Relaxed structures from a DFT study of these cases:
- a 2-atom Pt cluster on bare rutile TiO2(110)
- a single Pt adatom on bare rutile TiO2(110)
- a 3-atom Pt cluster on bare rutile TiO2(110)
- a 4-atom Pt cluster on bare rutile TiO2(110)
- a 5-atom Pt cluster on bare rutile TiO2(110)
- a 6-atom Pt cluster on bare rutile TiO2(110)

They can include metastable forms and reference structures, such as a clean host or a free molecule. Learned potentials proposed many of the starting structures, and made any amorphous part.

A slab (H12O78Pt2Ti36, net moment 2 μB), relaxed in PBEsol with the first 54 atoms held:
128
Lattice="10.9719 0 0 3.3121 10.4601 0 0 0 28.6" pbc="T T F"
H 0.693 0.504 2
H 3.074 2.247 2
H 5.455 3.991 2
H 7.836 5.734 2
H 10.216 7.477 2
H 12.597 9.221 2
H 6.2 1.511 2.433
O 2.484 1.582 2.391
O 4.865 3.325 2.391
H 8.581 3.255 2.433
H 10.962 4.998 2.433
O 7.245 5.068 2.391
H 2.371 6.741 2.433
O 9.626 6.812 2.391
H 4.751 8.485 2.433
O 12.007 8.555 2.391
H 7.132 10.228 2.433
O 3.415 10.298 2.391
O 6.676 0.872 3.001
O 9.057 2.615 3.001
O 11.438 4.358 3.001
O 2.846 6.102 3.001
O 5.227 7.845 3.001
O 7.608 9.588 3.001
Ti 0 0 4.27
Ti 5.486 0 4.27
O 9.032 0.152 4.27
O 4.321 1.591 4.27
Ti 2.381 1.743 4.27
Ti 7.867 1.743 4.27
O 11.413 1.895 4.27
O 6.701 3.335 4.27
Ti 4.761 3.487 4.27
Ti 10.247 3.487 4.27
O 2.821 3.639 4.27
O 9.082 5.078 4.27
Ti 1.656 5.23 4.27
Ti 7.142 5.23 4.27
O 5.202 5.382 4.27
O 11.463 6.822 4.27
Ti 4.037 6.973 4.27
Ti 9.523 6.973 4.27
O 7.583 7.125 4.27
O 2.871 8.565 4.27
Ti 6.417 8.717 4.27
Ti 11.903 8.717 4.27
O 9.964 8.869 4.27
O 5.252 10.308 4.27
O 6.676 0.872 5.538
O 9.057 2.615 5.538
O 11.438 4.358 5.538
O 2.846 6.102 5.538
O 5.227 7.845 5.538
O 7.608 9.588 5.538
O 2.38 1.717 6.32
O 4.772 3.463 6.3
O 7.164 5.22 6.303
O 9.543 6.96 6.303
O 11.937 8.715 6.3
O 3.361 10.457 6.318
Ti 5.977 4.29 7.433
Ti 10.789 7.814 7.433
O 8.635 0.702 7.548
Ti 3.568 2.525 7.477
O 7.114 2.769 7.545
O 9.501 4.518 7.543
O 4.806 5.922 7.528
Ti 8.384 6.051 7.461
O 11.89 6.261 7.538
O 7.195 7.664 7.532
O 9.584 9.414 7.535
Ti 13.192 9.59 7.476
Ti 1.244 0.819 7.614
O 4.752 1.018 7.562
O 11.019 2.452 7.578
O 2.427 4.188 7.55
Ti 11.481 4.319 7.647
Ti 5.267 7.796 7.648
O 3.3 7.995 7.564
O 5.679 9.73 7.594
Ti 6.711 0.83 7.662
Ti 9.09 2.58 7.679
Ti 2.885 6.069 7.663
Ti 7.655 9.538 7.678
O 2.443 1.73 8.85
O 4.788 3.51 8.83
O 7.158 5.226 8.845
O 9.539 6.963 8.845
O 11.907 8.682 8.831
O 14.256 10.458 8.848
O 6.7 0.852 9.537
O 9.02 2.646 9.522
O 11.435 4.399 9.516
O 2.869 6.082 9.532
O 5.276 7.765 9.518
O 7.689 9.518 9.525
Ti 4.805 3.49 10.609
Ti 7.158 5.225 10.627
Ti 9.544 6.956 10.627
Ti 11.899 8.689 10.609
O 11.481 1.941 10.684
O 5.224 10.234 10.677
Ti 2.47 1.771 10.783
Ti 14.235 10.407 10.779
O 8.999 0.064 10.872
O 4.395 1.651 10.862
Ti 10.282 3.542 10.932
Ti 6.426 8.639 10.934
Ti 7.868 1.736 10.984
O 6.724 3.373 10.989
O 2.907 3.609 10.975
O 9.063 5.1 10.991
Ti 1.681 5.242 10.989
O 5.271 5.339 10.985
O 11.434 6.836 10.975
Ti 4.054 6.937 10.99
O 7.642 7.077 11.001
O 2.828 8.566 10.964
O 9.983 8.803 10.999
Ti 8.84 10.444 10.984
O 11.461 4.344 12.05
O 6.696 0.861 12.065
O 9.198 2.462 12.086
O 2.865 6.091 12.071
O 5.241 7.836 12.051
O 7.508 9.717 12.087
Pt 2.332 0.272 12.754
Pt 11.063 1.443 12.755

A slab (H12O78Pt2Ti36, net moment 2 μB), relaxed in rev-vdW-DF2 with the first 54 atoms held:
128
Lattice="10.9719 0 0 3.3121 10.4601 0 0 0 28.6" pbc="T T F"
H 0.693 0.504 2
H 3.074 2.247 2
H 5.455 3.991 2
H 7.836 5.734 2
H 10.216 7.477 2
H 12.597 9.221 2
H 6.2 1.511 2.433
O 2.484 1.582 2.391
O 4.865 3.325 2.391
H 8.581 3.255 2.433
H 10.962 4.998 2.433
O 7.245 5.068 2.391
H 2.371 6.741 2.433
O 9.626 6.812 2.391
H 4.751 8.485 2.433
O 12.007 8.555 2.391
H 7.132 10.228 2.433
O 3.415 10.298 2.391
O 6.676 0.872 3.001
O 9.057 2.615 3.001
O 11.438 4.358 3.001
O 2.846 6.102 3.001
O 5.227 7.845 3.001
O 7.608 9.588 3.001
Ti 0 0 4.27
Ti 5.486 0 4.27
O 9.032 0.152 4.27
O 4.321 1.591 4.27
Ti 2.381 1.743 4.27
Ti 7.867 1.743 4.27
O 11.413 1.895 4.27
O 6.701 3.335 4.27
Ti 4.761 3.487 4.27
Ti 10.247 3.487 4.27
O 2.821 3.639 4.27
O 9.082 5.078 4.27
Ti 1.656 5.23 4.27
Ti 7.142 5.23 4.27
O 5.202 5.382 4.27
O 11.463 6.822 4.27
Ti 4.037 6.973 4.27
Ti 9.523 6.973 4.27
O 7.583 7.125 4.27
O 2.871 8.565 4.27
Ti 6.417 8.717 4.27
Ti 11.903 8.717 4.27
O 9.964 8.869 4.27
O 5.252 10.308 4.27
O 6.676 0.872 5.538
O 9.057 2.615 5.538
O 11.438 4.358 5.538
O 2.846 6.102 5.538
O 5.227 7.845 5.538
O 7.608 9.588 5.538
O 0.042 0 6.334
O 2.379 1.723 6.334
O 4.769 3.464 6.315
O 7.163 5.22 6.316
O 9.543 6.96 6.316
O 11.937 8.717 6.314
Ti 3.54 2.563 7.501
Ti 5.947 4.33 7.453
Ti 8.354 6.091 7.481
Ti 10.76 7.855 7.453
Ti 13.163 9.627 7.501
O 8.635 0.702 7.573
Ti 1.213 0.86 7.632
O 4.748 1.022 7.587
O 11.019 2.452 7.599
O 7.112 2.772 7.571
O 2.426 4.187 7.578
O 9.499 4.521 7.567
O 4.806 5.923 7.552
O 11.888 6.263 7.565
O 7.195 7.664 7.554
O 3.297 7.998 7.592
O 9.582 9.413 7.558
O 5.676 9.733 7.611
Ti 6.69 0.862 7.693
Ti 9.068 2.611 7.706
Ti 11.456 4.351 7.677
Ti 2.861 6.095 7.699
Ti 5.243 7.828 7.677
Ti 7.631 9.569 7.706
O 10.948 0.006 8.89
O 2.435 1.726 8.89
O 4.785 3.513 8.866
O 7.156 5.229 8.88
O 9.537 6.963 8.88
O 11.909 8.68 8.866
O 6.695 0.857 9.573
O 9.025 2.647 9.561
O 11.431 4.399 9.558
O 2.865 6.087 9.576
O 5.272 7.776 9.559
O 7.677 9.526 9.561
Ti 4.798 3.495 10.652
Ti 7.153 5.228 10.669
Ti 9.546 6.956 10.669
Ti 11.902 8.688 10.652
Ti 2.473 1.758 10.829
O 11.478 1.942 10.77
O 5.223 10.24 10.766
Ti 14.228 10.425 10.829
O 8.992 0.073 10.91
O 4.396 1.647 10.903
Ti 7.863 1.74 11.039
O 6.718 3.375 11.035
Ti 10.275 3.544 10.986
O 2.899 3.608 11.027
O 9.06 5.1 11.04
O 5.264 5.346 11.03
O 11.437 6.835 11.023
O 7.641 7.081 11.048
O 2.83 8.573 11.019
Ti 6.427 8.638 10.986
O 9.983 8.806 11.041
Ti 8.84 10.442 11.039
Ti 1.682 5.237 11.052
Ti 4.049 6.945 11.053
O 6.693 0.862 12.133
O 9.178 2.48 12.148
O 11.454 4.347 12.119
O 2.863 6.092 12.144
O 5.245 7.837 12.119
O 7.522 9.703 12.147
Pt 2.349 0.31 12.875
Pt 11.04 1.411 12.877

A slab (H12O78Pt2Ti36), relaxed in PBEsol with the first 54 atoms held:
128
Lattice="10.9719 0 0 3.3121 10.4601 0 0 0 28.6" pbc="T T F"
H 0.693 0.504 2
H 3.074 2.247 2
H 5.455 3.991 2
H 7.836 5.734 2
H 10.216 7.477 2
H 12.597 9.221 2
H 6.2 1.511 2.433
O 2.484 1.582 2.391
O 4.865 3.325 2.391
H 8.581 3.255 2.433
H 10.962 4.998 2.433
O 7.245 5.068 2.391
H 2.371 6.741 2.433
O 9.626 6.812 2.391
H 4.751 8.485 2.433
O 12.007 8.555 2.391
H 7.132 10.228 2.433
O 3.415 10.298 2.391
O 6.676 0.872 3.001
O 9.057 2.615 3.001
O 11.438 4.358 3.001
O 2.846 6.102 3.001
O 5.227 7.845 3.001
O 7.608 9.588 3.001
Ti 0 0 4.27
Ti 5.486 0 4.27
O 9.032 0.152 4.27
O 4.321 1.591 4.27
Ti 2.381 1.743 4.27
Ti 7.867 1.743 4.27
O 11.413 1.895 4.27
O 6.701 3.335 4.27
Ti 4.761 3.487 4.27
Ti 10.247 3.487 4.27
O 2.821 3.639 4.27
O 9.082 5.078 4.27
Ti 1.656 5.23 4.27
Ti 7.142 5.23 4.27
O 5.202 5.382 4.27
O 11.463 6.822 4.27
Ti 4.037 6.973 4.27
Ti 9.523 6.973 4.27
O 7.583 7.125 4.27
O 2.871 8.565 4.27
Ti 6.417 8.717 4.27
Ti 11.903 8.717 4.27
O 9.964 8.869 4.27
O 5.252 10.308 4.27
O 6.676 0.872 5.538
O 9.057 2.615 5.538
O 11.438 4.358 5.538
O 2.846 6.102 5.538
O 5.227 7.845 5.538
O 7.608 9.588 5.538
O 2.401 1.73 6.311
O 4.779 3.472 6.31
O 7.165 5.22 6.31
O 9.542 6.96 6.309
O 11.929 8.708 6.31
O 3.335 10.449 6.31
Ti 1.23 0.838 7.506
O 11.022 2.44 7.548
Ti 3.591 2.563 7.476
Ti 5.983 4.316 7.454
Ti 8.37 6.07 7.468
Ti 10.767 7.81 7.454
Ti 13.153 9.571 7.475
O 8.644 0.694 7.558
O 4.742 1.029 7.569
O 7.125 2.773 7.566
O 2.433 4.181 7.558
O 9.503 4.516 7.569
O 4.816 5.927 7.555
O 11.881 6.257 7.565
O 7.195 7.666 7.558
O 3.292 8.002 7.57
O 9.571 9.41 7.556
O 5.675 9.742 7.559
Ti 6.709 0.836 7.686
Ti 9.086 2.587 7.688
Ti 11.47 4.322 7.688
Ti 2.882 6.068 7.686
Ti 5.255 7.821 7.688
Ti 7.639 9.557 7.687
O 2.391 1.732 8.848
O 4.789 3.49 8.843
O 7.161 5.225 8.848
O 9.536 6.965 8.848
O 11.906 8.702 8.843
O 3.335 10.457 8.848
O 6.698 0.853 9.53
O 9.09 2.594 9.536
O 11.459 4.326 9.536
O 2.867 6.084 9.53
O 5.247 7.845 9.536
O 7.613 9.576 9.536
Ti 4.814 3.503 10.629
Ti 7.168 5.224 10.636
Ti 9.534 6.958 10.636
Ti 11.886 8.682 10.629
Ti 2.491 1.796 10.684
Ti 14.217 10.38 10.683
O 4.36 1.646 10.949
O 2.821 8.554 10.949
O 9.034 0.073 10.958
Ti 7.884 1.737 11.013
O 11.468 1.835 10.99
O 6.71 3.375 10.968
Ti 10.252 3.499 11.021
O 2.911 3.624 10.958
O 9.072 5.107 10.979
Ti 1.675 5.226 11.013
O 5.268 5.346 10.974
O 11.436 6.836 10.968
Ti 4.061 6.956 11.014
O 7.633 7.071 10.988
Ti 6.455 8.685 11.021
O 9.992 8.805 10.975
O 5.234 10.347 10.992
Ti 8.826 10.446 11.013
O 6.695 0.861 12.074
O 9.081 2.593 12.075
O 11.467 4.34 12.075
O 2.865 6.092 12.074
O 5.235 7.845 12.075
O 7.621 9.591 12.075
Pt 1.202 0.873 12.742
Pt 1.164 0.929 15.02

A slab (H12O78Pt2Ti36, net moment 2 μB), relaxed in rev-vdW-DF2 with the first 54 atoms held:
128
Lattice="10.9719 0 0 3.3121 10.4601 0 0 0 28.6" pbc="T T F"
H 0.693 0.504 2
H 3.074 2.247 2
H 5.455 3.991 2
H 7.836 5.734 2
H 10.216 7.477 2
H 12.597 9.221 2
H 6.2 1.511 2.433
O 2.484 1.582 2.391
O 4.865 3.325 2.391
H 8.581 3.255 2.433
H 10.962 4.998 2.433
O 7.245 5.068 2.391
H 2.371 6.741 2.433
O 9.626 6.812 2.391
H 4.751 8.485 2.433
O 12.007 8.555 2.391
H 7.132 10.228 2.433
O 3.415 10.298 2.391
O 6.676 0.872 3.001
O 9.057 2.615 3.001
O 11.438 4.358 3.001
O 2.846 6.102 3.001
O 5.227 7.845 3.001
O 7.608 9.588 3.001
Ti 0 0 4.27
Ti 5.486 0 4.27
O 9.032 0.152 4.27
O 4.321 1.591 4.27
Ti 2.381 1.743 4.27
Ti 7.867 1.743 4.27
O 11.413 1.895 4.27
O 6.701 3.335 4.27
Ti 4.761 3.487 4.27
Ti 10.247 3.487 4.27
O 2.821 3.639 4.27
O 9.082 5.078 4.27
Ti 1.656 5.23 4.27
Ti 7.142 5.23 4.27
O 5.202 5.382 4.27
O 11.463 6.822 4.27
Ti 4.037 6.973 4.27
Ti 9.523 6.973 4.27
O 7.583 7.125 4.27
O 2.871 8.565 4.27
Ti 6.417 8.717 4.27
Ti 11.903 8.717 4.27
O 9.964 8.869 4.27
O 5.252 10.308 4.27
O 6.676 0.872 5.538
O 9.057 2.615 5.538
O 11.438 4.358 5.538
O 2.846 6.102 5.538
O 5.227 7.845 5.538
O 7.608 9.588 5.538
O 2.399 1.727 6.327
O 4.777 3.469 6.325
O 7.165 5.218 6.324
O 9.543 6.96 6.323
O 11.931 8.709 6.325
O 3.337 10.45 6.327
Ti 1.197 0.882 7.531
Ti 3.559 2.604 7.498
Ti 5.95 4.358 7.474
Ti 8.338 6.112 7.488
Ti 10.737 7.852 7.474
Ti 13.123 9.614 7.497
O 8.642 0.695 7.577
O 4.741 1.029 7.598
O 11.021 2.441 7.573
O 7.12 2.773 7.593
O 2.432 4.182 7.577
O 9.501 4.518 7.595
O 4.814 5.923 7.572
O 11.881 6.26 7.592
O 7.195 7.665 7.577
O 3.291 8.001 7.599
O 9.575 9.41 7.574
O 5.674 9.743 7.598
Ti 6.685 0.867 7.72
Ti 9.06 2.62 7.72
Ti 11.445 4.357 7.72
Ti 2.858 6.1 7.721
Ti 5.23 7.851 7.723
Ti 7.617 9.589 7.722
O 0.012 0.001 8.884
O 2.389 1.742 8.884
O 4.785 3.488 8.882
O 7.158 5.224 8.884
O 9.536 6.968 8.884
O 11.908 8.706 8.882
O 6.701 0.85 9.575
O 9.079 2.6 9.575
O 11.456 4.339 9.575
O 2.869 6.079 9.575
O 5.246 7.823 9.576
O 7.634 9.568 9.576
Ti 2.475 1.759 10.729
Ti 4.806 3.491 10.674
Ti 7.166 5.221 10.678
Ti 9.536 6.959 10.678
Ti 11.898 8.685 10.674
Ti 14.255 10.382 10.728
O 9.055 0.08 11.013
O 4.355 1.631 11.001
O 11.458 1.846 11.008
O 6.708 3.365 11.014
O 2.897 3.605 11.013
O 9.073 5.104 11.025
O 5.263 5.337 11.032
O 11.445 6.833 11.014
O 7.632 7.072 11.031
O 2.836 8.553 11.001
O 10.001 8.807 11.032
O 5.25 10.324 10.966
Ti 7.889 1.729 11.071
Ti 10.252 3.498 11.068
Ti 1.679 5.217 11.071
Ti 4.065 6.949 11.075
Ti 6.447 8.695 11.073
Ti 8.829 10.439 11.075
O 6.7 0.857 12.149
O 9.085 2.593 12.145
O 11.464 4.335 12.145
O 2.866 6.085 12.149
O 5.237 7.845 12.147
O 7.619 9.589 12.148
Pt 1.088 1.028 12.905
Pt 1.37 0.65 15.195

A slab (H12O78Pt3Ti36), relaxed in r2SCAN+rVV10 with the first 54 atoms held:
129
Lattice="10.9719 0 0 3.3121 10.4601 0 0 0 28.6" pbc="T T F"
H 0.693 0.504 2
H 3.074 2.247 2
H 5.455 3.991 2
H 7.836 5.734 2
H 10.216 7.477 2
H 12.597 9.221 2
H 6.2 1.511 2.433
O 2.484 1.582 2.391
O 4.865 3.325 2.391
H 8.581 3.255 2.433
H 10.962 4.998 2.433
O 7.245 5.068 2.391
H 2.371 6.741 2.433
O 9.626 6.812 2.391
H 4.751 8.485 2.433
O 12.007 8.555 2.391
H 7.132 10.228 2.433
O 3.415 10.298 2.391
O 6.676 0.872 3.001
O 9.057 2.615 3.001
O 11.438 4.358 3.001
O 2.846 6.102 3.001
O 5.227 7.845 3.001
O 7.608 9.588 3.001
Ti 0 0 4.27
Ti 5.486 0 4.27
O 9.032 0.152 4.27
O 4.321 1.591 4.27
Ti 2.381 1.743 4.27
Ti 7.867 1.743 4.27
O 11.413 1.895 4.27
O 6.701 3.335 4.27
Ti 4.761 3.487 4.27
Ti 10.247 3.487 4.27
O 2.821 3.639 4.27
O 9.082 5.078 4.27
Ti 1.656 5.23 4.27
Ti 7.142 5.23 4.27
O 5.202 5.382 4.27
O 11.463 6.822 4.27
Ti 4.037 6.973 4.27
Ti 9.523 6.973 4.27
O 7.583 7.125 4.27
O 2.871 8.565 4.27
Ti 6.417 8.717 4.27
Ti 11.903 8.717 4.27
O 9.964 8.869 4.27
O 5.252 10.308 4.27
O 6.676 0.872 5.538
O 9.057 2.615 5.538
O 11.438 4.358 5.538
O 2.846 6.102 5.538
O 5.227 7.845 5.538
O 7.608 9.588 5.538
O 2.432 1.749 6.308
O 4.765 3.445 6.302
O 7.166 5.218 6.289
O 9.546 6.959 6.301
O 11.925 8.703 6.302
O 3.34 10.442 6.291
Ti 8.36 6.024 7.44
Ti 13.182 9.548 7.442
O 8.643 0.697 7.523
Ti 1.291 0.879 7.463
O 11.014 2.441 7.522
Ti 5.936 4.276 7.458
O 9.493 4.504 7.543
O 4.806 5.936 7.516
O 11.883 6.258 7.547
O 7.191 7.663 7.535
Ti 10.752 7.812 7.455
O 9.577 9.407 7.531
Ti 6.714 0.833 7.637
O 4.756 1.021 7.595
Ti 3.617 2.578 7.631
Ti 9.095 2.553 7.619
O 7.141 2.756 7.557
O 2.428 4.194 7.572
Ti 2.878 6.063 7.634
Ti 5.282 7.801 7.642
O 3.3 8.009 7.554
O 5.673 9.723 7.561
Ti 11.461 4.329 7.677
Ti 7.637 9.549 7.68
O 10.94 0.02 8.83
O 2.358 1.693 8.817
O 4.831 3.546 8.809
O 7.176 5.228 8.831
O 9.543 6.959 8.845
O 11.913 8.705 8.847
O 6.757 0.791 9.525
O 9.111 2.573 9.542
O 11.391 4.351 9.515
O 2.852 6.146 9.513
O 5.265 7.779 9.54
O 7.661 9.502 9.527
O 2.871 3.625 10.545
O 4.446 1.641 10.584
Ti 7.17 5.179 10.613
Ti 9.55 6.939 10.627
Ti 11.918 8.699 10.63
Ti 3.303 10.435 10.614
Ti 2.549 1.573 10.774
Ti 4.695 3.539 10.779
O 5.212 10.241 10.784
O 6.73 3.368 10.934
Ti 10.197 3.438 10.948
Ti 1.719 5.231 10.906
Ti 8.88 10.447 10.917
O 9.047 0.07 10.978
Ti 7.867 1.741 10.99
O 9.104 5.091 10.992
O 5.303 5.375 10.961
O 11.464 6.812 10.972
Ti 4.067 6.976 10.973
O 7.658 7.074 10.996
O 2.849 8.569 10.977
Ti 6.432 8.635 10.976
O 9.999 8.795 10.996
O 11.396 1.77 11.113
O 2.918 5.969 12.04
O 6.652 0.865 12.059
O 9.055 2.608 12.075
O 11.564 4.213 12.085
O 5.235 7.845 12.075
O 7.531 9.689 12.115
Pt 1.715 2.601 12.793
Pt 3.623 0.979 13.11
Pt 3.936 3.422 13.431

A slab (H12O78Pt3Ti36), relaxed in r2SCAN+rVV10 with the first 54 atoms held:
129
Lattice="10.9719 0 0 3.3121 10.4601 0 0 0 28.6" pbc="T T F"
H 0.693 0.504 2
H 3.074 2.247 2
H 5.455 3.991 2
H 7.836 5.734 2
H 10.216 7.477 2
H 12.597 9.221 2
H 6.2 1.511 2.433
O 2.484 1.582 2.391
O 4.865 3.325 2.391
H 8.581 3.255 2.433
H 10.962 4.998 2.433
O 7.245 5.068 2.391
H 2.371 6.741 2.433
O 9.626 6.812 2.391
H 4.751 8.485 2.433
O 12.007 8.555 2.391
H 7.132 10.228 2.433
O 3.415 10.298 2.391
O 6.676 0.872 3.001
O 9.057 2.615 3.001
O 11.438 4.358 3.001
O 2.846 6.102 3.001
O 5.227 7.845 3.001
O 7.608 9.588 3.001
Ti 0 0 4.27
Ti 5.486 0 4.27
O 9.032 0.152 4.27
O 4.321 1.591 4.27
Ti 2.381 1.743 4.27
Ti 7.867 1.743 4.27
O 11.413 1.895 4.27
O 6.701 3.335 4.27
Ti 4.761 3.487 4.27
Ti 10.247 3.487 4.27
O 2.821 3.639 4.27
O 9.082 5.078 4.27
Ti 1.656 5.23 4.27
Ti 7.142 5.23 4.27
O 5.202 5.382 4.27
O 11.463 6.822 4.27
Ti 4.037 6.973 4.27
Ti 9.523 6.973 4.27
O 7.583 7.125 4.27
O 2.871 8.565 4.27
Ti 6.417 8.717 4.27
Ti 11.903 8.717 4.27
O 9.964 8.869 4.27
O 5.252 10.308 4.27
O 6.676 0.872 5.538
O 9.057 2.615 5.538
O 11.438 4.358 5.538
O 2.846 6.102 5.538
O 5.227 7.845 5.538
O 7.608 9.588 5.538
O 2.415 1.733 6.291
O 4.788 3.47 6.307
O 7.165 5.21 6.297
O 9.565 6.958 6.299
O 11.932 8.697 6.316
O 3.326 10.424 6.291
Ti 1.22 0.783 7.406
Ti 8.426 6.061 7.418
O 11.02 2.437 7.522
Ti 3.623 2.549 7.463
O 2.432 4.173 7.538
Ti 6.023 4.297 7.465
O 4.821 5.922 7.534
O 7.194 7.668 7.524
O 9.566 9.412 7.545
O 8.643 0.702 7.556
O 4.739 1.022 7.561
O 7.126 2.769 7.561
Ti 11.489 4.309 7.647
O 9.509 4.509 7.569
O 11.884 6.237 7.587
Ti 5.27 7.78 7.645
Ti 10.817 7.829 7.557
O 3.311 7.994 7.588
Ti 7.65 9.526 7.634
Ti 13.105 9.496 7.557
O 5.682 9.735 7.559
Ti 6.715 0.825 7.692
Ti 9.114 2.557 7.651
Ti 2.891 6.046 7.693
O 0.041 0.043 8.791
O 2.401 1.743 8.834
O 4.781 3.479 8.848
O 7.152 5.216 8.846
O 9.487 6.982 8.822
O 11.92 8.699 8.844
O 6.678 0.859 9.53
O 9.079 2.591 9.537
O 11.478 4.282 9.531
O 2.913 6.024 9.526
O 5.291 7.776 9.532
O 7.64 9.55 9.529
Ti 0.031 0.009 10.588
Ti 2.402 1.725 10.62
Ti 4.792 3.462 10.638
Ti 7.17 5.204 10.631
Ti 9.544 6.933 10.611
O 11.419 6.758 10.746
O 3.007 8.61 10.736
O 9.15 0.126 10.833
O 9.068 5.074 10.945
Ti 12.066 8.614 10.923
O 5.287 10.34 10.92
O 4.331 1.612 10.976
Ti 7.925 1.718 10.979
O 11.494 1.859 10.97
O 6.693 3.322 10.979
Ti 10.265 3.452 10.986
O 2.892 3.594 11
Ti 1.64 5.16 10.964
O 5.243 5.308 11.012
Ti 4.12 6.953 10.96
O 7.61 7.038 10.977
Ti 6.437 8.687 10.986
O 9.954 8.781 10.988
Ti 8.743 10.429 10.953
O 6.76 0.705 12.11
O 9.078 2.562 12.069
O 11.447 4.351 12.067
O 2.744 6.225 12.101
O 5.232 7.826 12.071
O 7.615 9.573 12.07
Pt 10.86 9.331 12.892
Pt 12.722 7.676 13.242
Pt 12.396 9.615 14.724

A slab (H12O78Pt3Ti36), relaxed in r2SCAN+rVV10 with the first 54 atoms held:
129
Lattice="10.9719 0 0 3.3121 10.4601 0 0 0 28.6" pbc="T T F"
H 0.693 0.504 2
H 3.074 2.247 2
H 5.455 3.991 2
H 7.836 5.734 2
H 10.216 7.477 2
H 12.597 9.221 2
H 6.2 1.511 2.433
O 2.484 1.582 2.391
O 4.865 3.325 2.391
H 8.581 3.255 2.433
H 10.962 4.998 2.433
O 7.245 5.068 2.391
H 2.371 6.741 2.433
O 9.626 6.812 2.391
H 4.751 8.485 2.433
O 12.007 8.555 2.391
H 7.132 10.228 2.433
O 3.415 10.298 2.391
O 6.676 0.872 3.001
O 9.057 2.615 3.001
O 11.438 4.358 3.001
O 2.846 6.102 3.001
O 5.227 7.845 3.001
O 7.608 9.588 3.001
Ti 0 0 4.27
Ti 5.486 0 4.27
O 9.032 0.152 4.27
O 4.321 1.591 4.27
Ti 2.381 1.743 4.27
Ti 7.867 1.743 4.27
O 11.413 1.895 4.27
O 6.701 3.335 4.27
Ti 4.761 3.487 4.27
Ti 10.247 3.487 4.27
O 2.821 3.639 4.27
O 9.082 5.078 4.27
Ti 1.656 5.23 4.27
Ti 7.142 5.23 4.27
O 5.202 5.382 4.27
O 11.463 6.822 4.27
Ti 4.037 6.973 4.27
Ti 9.523 6.973 4.27
O 7.583 7.125 4.27
O 2.871 8.565 4.27
Ti 6.417 8.717 4.27
Ti 11.903 8.717 4.27
O 9.964 8.869 4.27
O 5.252 10.308 4.27
O 6.676 0.872 5.538
O 9.057 2.615 5.538
O 11.438 4.358 5.538
O 2.846 6.102 5.538
O 5.227 7.845 5.538
O 7.608 9.588 5.538
O 2.384 1.7 6.295
O 4.787 3.474 6.288
O 7.169 5.214 6.303
O 9.545 6.955 6.3
O 11.939 8.702 6.298
O 3.353 10.451 6.319
Ti 3.564 2.534 7.422
Ti 5.993 4.279 7.447
Ti 10.792 7.818 7.428
O 8.639 0.698 7.532
O 7.12 2.763 7.548
O 2.426 4.191 7.529
O 4.806 5.911 7.533
Ti 8.378 6.062 7.461
O 7.202 7.66 7.532
O 9.581 9.412 7.521
Ti 13.202 9.57 7.512
Ti 1.224 0.786 7.609
O 4.752 1.018 7.565
O 11.017 2.451 7.569
Ti 9.109 2.56 7.619
O 9.503 4.514 7.553
Ti 2.893 6.049 7.644
O 11.893 6.263 7.554
O 3.295 7.977 7.582
O 5.687 9.732 7.601
Ti 6.713 0.823 7.654
Ti 11.467 4.334 7.666
Ti 5.271 7.782 7.701
Ti 7.654 9.542 7.653
O 2.419 1.804 8.79
O 4.793 3.492 8.824
O 7.156 5.226 8.849
O 9.535 6.964 8.849
O 11.88 8.709 8.835
O 3.304 10.416 8.846
O 6.723 0.824 9.531
O 9.04 2.607 9.504
O 11.444 4.415 9.53
O 5.288 7.729 9.53
O 7.696 9.51 9.517
O 2.879 6.038 9.556
O 11.423 1.866 10.63
Ti 4.793 3.477 10.604
Ti 7.148 5.221 10.635
Ti 9.541 6.959 10.632
Ti 11.92 8.667 10.619
O 5.342 10.313 10.56
Ti 2.481 1.668 10.653
O 2.822 8.499 10.81
O 4.369 1.613 10.895
Ti 10.156 3.465 10.884
O 2.923 3.601 10.907
Ti 3.341 10.375 10.873
O 9.087 0.051 10.998
Ti 7.859 1.696 10.983
O 6.709 3.363 10.957
Ti 1.66 5.121 11.01
O 9.078 5.098 10.98
O 5.264 5.349 11.02
O 11.435 6.79 10.995
Ti 3.983 6.886 10.966
O 7.613 7.064 11.014
Ti 6.465 8.718 10.951
O 10.006 8.787 10.994
Ti 8.847 10.416 10.985
O 9.082 2.581 12.034
O 7.599 9.59 12.049
O 6.694 0.844 12.072
O 11.56 4.011 12.089
O 2.84 6.062 12.078
O 5.078 8.066 12.097
Pt 0.819 1.768 12.664
Pt 4.513 9.796 13.139
Pt 0.96 0.989 14.949
